Simulation summary

crystal & space group & system & method & ε$_{zz}$ (z normal to the (0001) plane) [%] \\
\hline
trigonal MgZnO$_{2}$ & No. 156 & under biaxial strain of +2% in the (0001) plane & PBEsol & -2.613 \\
Zn5SSe4 & R3m & +0.5% biaxial strain in the (0001) plane & PBEsol & -0.325 \\
wurtzite AlSb & - & under biaxial strain of -4.5% in the (0001) plane & PBEsol & 2.469 \\
ZnGaPS & R3m & -0.5% biaxial strain in the (0001) plane & PBEsol & 0.268 \\
rhombohedral In$_{3}$AlO$_{6}$ & No. 146 & under biaxial strain of +0.8% in the (0001) plane & PBEsol & -0.731 \\
rhombohedral In$_{5}$P$_{4}$As & No. 160 & under biaxial strain of -1.5% in the (0001) plane & PBE & 0.841 \\
rhombohedral Sb & No. 166 & under biaxial strain of +1.2% in the (0001) plane & PBE & -1.260 \\
trigonal CdHgZnTe$_{3}$ & No. 156 & under biaxial strain of -1.2% in the (0001) plane & PBEsol & 0.932 \\